Calculated properties

Compound  Symmetry  Case  Functional  Remark  Result
CrFe₂Ni₅  I4/mmm  -  PBEsol  doubtful  elastic constant C13 168.6 GPa; elastic constant C33 329.4 GPa; elastic constant C44 155.2 GPa; largest spin moment on one atom 2.575 μB; Poisson's ratio (Hill average) 0.278; longitudinal speed of sound in a polycrystal 6.382 km/s
ordered Hf₀.₅Ti₀.₅Si₂  F222  -  PET-OMAD-S (machine-learned potential)  -  volume 14.9 Å³ per atom
ZrCu₂Si₂  I4/mmm  -  SevenNet-0 (machine-learned potential)  -  lowest optical phonon at the zone centre (negative if imaginary) 112.6 cm⁻¹
Lu2Te3  Fddd  (100) surface, 8.4 Å film  WC  -  ionization potential 4.85 eV
Hf3TiS4Se4  -  Nb substituting for Hf (site 2 of 3) in a sheet, 1 in 9  r2SCAN  -  lattice constant a 3.645 Å; lattice constant b 12.59 Å; height between the outermost atoms 3.320 Å; mean distance from the doped site to its 6 nearest neighbours 2.596 Å; change in area per atom -1.112 %
BNbO4  F-43m  -  PBEsol  without LO-TO splitting  highest zone-center phonon frequency 1116 cm⁻¹
ordered InTe₀.₅Se₀.₅  P-3m1  free-standing 2D crystal, 2-layer stack  LDA  -  cleavage energy 0.17 J/m²
(010) HfTiSi surface  Pnma  t_film = 3.6 Å  optB88-vdW  -  work function 3.73 eV
pseudo-hollandite TlCr₅S₈  -  -  r2SCAN  not the ground state  largest spin moment on one atom 2.907 μB
Sb₄SiSe₇S  R3m  -  MS2  -  formation energy -0.27 eV per atom
Zr₃Ir  C2  cobalt-on-iridium substitution (CoIr), 1 in every 8 substituted  r2SCAN  -  density of states within about 0.4 eV of the Fermi level 1.097 states/eV per atom
CdZn₂S₃  Imm2  neutral zinc-on-cadmium antisite (ZnCd), 30-atom supercell, referenced to the pure elements  r2SCAN+D3(BJ)-ATM  -  formation energy -0.29 eV
AgCu₃In  P-1  neutral vacancy on the copper sublattice (VCu) (site 3 of 4), 30-atom supercell, referenced to the pure elements  PBEsol  -  formation energy 0.68 eV
Ga₁₃CN  R3m  -  r2SCAN  -  bulk modulus 77 GPa
V₄Co₅  I4/mmm  -  PBEsol  -  formation energy -0.18 eV per atom
Sc₂FeAu  P4/mmm  neutral gold-on-iron antisite (AuFe), periodic cell with 32 atoms  BEEF-vdW  -  density of states within about 0.4 eV of the Fermi level 0.655 states/eV per atom
TaMoN  R3m  -  HSE06  -  theoretical band gap 0.00 eV
CsRb4F5  C2/m  (010) surface, 6.0 Å film  HSE06  -  electron affinity 0.78 eV
Ti₃Fe₂Pd  -  thin film exposing the (110) face, roughly 8 angstroms thick, using the ordered phase's crystallographic axes, outermost iron atoms replaced by manganese  PBEsol  -  mean distance to the nearest neighbour 2.486 Å; height between the outermost atoms 6.242 Å; distance from a replaced site to the nearest atom of the rest of the film 2.361 Å
CoCu₈  I4/mmm  -  EAM (force field)  -  volume 11.8 Å³ per atom
(001) wolframite-type GaNbO₄ surface  -  t_film = 12.4 Å  HSE06  -  ionization potential 7.90 eV
TaNbCo  Fmmm  (110) surface, 8.5 Å film  SOGGA  -  density of states within about 0.2 eV of the Fermi level 1.127 states/eV per atom
PdAl  P213  Mg substituting for Pd, 12.5% Mg  PBEsol+D3(BJ)  -  density of states within about 0.4 eV of the Fermi level 0.204 states/eV per atom
B₅P₂AsBiSb  P1  -  r2SCAN  -  hole mass (harmonic mean over directions) 0.324 m_e; shear modulus (Hill average) 120.6 GPa; Young's modulus (Hill average) 275.9 GPa; energy of mixing from B5P2AsSb2 and B5P2AsBi2 in the P1 structure 0.309 meV/atom; Poisson's ratio (Hill average) 0.144; longitudinal speed of sound in a polycrystal 7.017 km/s